According to LDA, the (11-20) facet of trigonal Al2In2AsSb3 (space group P3m1) (11.0 Å film) has an electron affinity (EA) of 4.12 eV.
At the PBEsol level, the Pb_Ca defect in monoclinic AuCaSrN (space group P21/m) (1 in 8) (remark: doubtful: the moment doesn't fit the electron count, so bands are partly filled on this k-mesh) shows a calculated energy separation between the highest filled and lowest empty states of 0.000 eV.